Compound & Case & Method & Remark & Energy of segregation from the centre of the film (negative if favourable) [eV per Sm] \\
\hline
unsupported 6-cation-layer slab model of the rutile (P42/mnm) TiO2 (110) surface & bare 2×1 supercell of 38 Å² with 2 Sm substituting for Ti and 1 O vacancy, dopants in cation layer 2 from the surface & r2SCAN+rVV10 & this method missed its lab check & -0.225 \\